Crystal & System & Theory & r$_{min}$(Li–S), charge state q = -1 [angstrom] & Distance of the Li atom from the lattice site, charge -1 [angstrom] \\
\hline
galena (lead sulfide) & Li$_{Pb}$ defect & HSE06 hybrid DFT & 2.56 & 0.51 \\